Simulation summary

* clean Ru(0001), intact adsorbed HfCp2Cl2, surface coverage 0.99 nm⁻²: r²SCAN on r²SCAN+rVV10 geometries (remark: partly dissociated, with a bond stretched by over 18%) work function after adsorption 3.84 eV